Compound  Space group  Theory  Atomic volume [Å³ per atom]
Fe6ScP4  P-6m2  r²SCAN  12.0